compound	symmetry	system	method	remark	result
InB7N8	Cmm2	-	GFN1-xTB (tight binding)	doubtful: it relaxed to a cell whose proportions differ from the given one's by over 8%	m_h* (harmonic average over directions) 0.876 m_e
ordered Hg0.5Zn0.5S	P6_3mc	+4.5% shear strain between [1-100] and [0001]	r2SCAN meta-GGA	-	m_h* (harmonic average over directions) 0.287 m_e; strain energy E_s 2.893 meV/atom; shearing stress (τ) 0.913 GPa
SnGe2N4	Imma	-	DFT-LDA	-	m_h* (harmonic average over directions) 0.737 m_e
In2GaAlP4	I-4	+1% biaxial strain in the (100) plane	DFT (PBEsol)	-	calculated direct gap E_g,dir 1.319 eV